Computed values

H4MgMnO4, nanosheet; DFT-r2SCAN (remark: not the ground state); magnetic moment per atom: 0.50 μB/atom
PtSn2VS8 (space group P2), nanosheet, 1 layer thick; vdW-DF2; magnetic moment per atom: 0.08 μB/atom
α-VSr2O4; DFT-PBE; magnetic moment per atom: 0.12 μB/atom
lead chromate (space group Cmmm), (010) slab, 13.4 Å thick film; DFT-PBEsol; magnetic moment per atom: 0.32 μB/atom
NiPd (space group R-3m); DFT-PBE; magnetic moment per atom: 0.52 μB/atom
Mn2BaP2 (space group I4/mmm), (101) slab, 3.6 Å thick film; DFT-PBE; magnetic moment per atom: 1.24 μB/atom
cadmium chromium sulfide thiospinel; DFT-PBE; magnetic moment per atom: 0.86 μB/atom; vs lab value: saturation moment per atom = 0.793 μB (spinel, single crystal, 4.2 K, vapor transport grown)
Fe2AsCl (space group P4mm), nanosheet, 1 layer thick; DFT (LDA); magnetic moment per atom: 1.24 μB/atom
IrCo3 (space group P-6m2); RPBE; magnetic moment per atom: 1.35 μB/atom
CoRh (space group C2/m), (001) slab, 11.8 Å thick film; DFT-r2SCAN; magnetic moment per atom: 1.41 μB/atom
Pd12Co2NiMn (space group I4/mmm); DFT-PBEsol; magnetic moment per atom: 0.74 μB/atom
cobalt (space group Fm-3m), (110) slab, 8.7 Å thick film; DFT-PBE; magnetic moment per atom: 1.70 μB/atom
Bi2MnCa (space group P4/nmm), (100) slab, 9.1 Å thick film; DFT (LDA) (remark: not the ground state); magnetic moment per atom: 0.85 μB/atom
InCr3O4Cl4, sheet; HSE03; magnetic moment per atom: 0.75 μB/atom
Co2Al (space group P-3m1); DFT-PBEsol; magnetic moment per atom: 0.67 μB/atom
awaruite (FeNi3), (111) slab, 6.0 Å thick film; DFT-PBE; magnetic moment per atom: 1.24 μB/atom
AgCo (space group P-6m2), (11-20) slab, 4.1 Å thick film; DFT-PBE; magnetic moment per atom: 0.89 μB/atom
V3TiO8 (space group Immm); DFT-PBE; magnetic moment per atom: 0.25 μB/atom
Ni4Pd (space group C2/m); DFT-r2SCAN; magnetic moment per atom: 0.70 μB/atom
L10 FeNi, (110) slab, 3.5 Å thick film; DFT (LDA); magnetic moment per atom: 1.76 μB/atom
MgCd2Co3O6 (space group Cm); DFT-PBE; magnetic moment per atom: 0.76 μB/atom
MnCdTe2 (space group P3m1), (11-20) slab, 6.8 Å thick film; DFT-PBE (remark: not the ground state); magnetic moment per atom: 1.25 μB/atom
VSe (space group P63/mmc), (10-10) surface, 12.7 Å film; DFT-PBE; magnetic moment per atom: 1.02 μB/atom
Co6Ir (space group R-3); DFT-PBEsol; magnetic moment per atom: 1.35 μB/atom
NiAs-type chromium monotelluride, (11-20) slab, 8.1 Å thick film; HSE03; magnetic moment per atom: 2.00 μB/atom
orthorhombic perovskite calcium manganite, (100) slab, 8.0 Å thick film; DFT (LDA) (remark: not the ground state); magnetic moment per atom: 0.60 μB/atom
cubic europium(II) chloride; DFT-PBE; magnetic moment per atom: 2.33 μB/atom
GaMnNi2 (space group I4/mmm), (100) slab, 5.7 Å thick film; DFT-PBE; magnetic moment per atom: 1.10 μB/atom
FeNiB2 (space group Amm2), (010) surface, 8.6 Å film; RPBE; magnetic moment per atom: 0.34 μB/atom
NiPdFeMn (space group Ama2), (100) slab, 4.3 Å thick film; DFT-PBE; magnetic moment per atom: 2.13 μB/atom
MnBi2Te4 (space group R-3m), sheet, 2 layers; DFT-PBEsol; magnetic moment per atom: 0.71 μB/atom
epsilon-FeSi (space group P213), (001) surface, 8.8 Å film; DFT-r2SCAN; magnetic moment per atom: 0.70 μB/atom